{"compound": "otherwise clean Si(001)-2x1 strained in plane by +3.0%", "system": "reaction Cl* + H* → HCl(g) (recombinative desorption) at neighbouring atoms of two dimers in one row (Si-Cl and Si-H), in-plane supercell area 2.51 nm²", "method": "transition-state theory on rev-vdW-DF2//r2SCAN+rVV10", "remark": "r2SCAN+rVV10 missed its lab check on barriers; a bare dimer is flat rather than buckled in some state; a lower path may exist; on this stretched face a flat dimer may be lower; the products lie above the transition state; the saddle may be that of another motion", "log10 of the rate constant of crossing the barrier in s⁻¹ (400 °C)": -2.5, "log10 of the rate constant of crossing the barrier in s⁻¹ (600 °C)": 1.3, "log10 of the rate constant of crossing the barrier in s⁻¹ (800 °C)": 3.7, "log10 of the rate constant of crossing the barrier in s⁻¹ (1000 °C)": 5.3}